beta-antimony(III) oxide; r2SCAN; average electron effective mass 0.58 m_0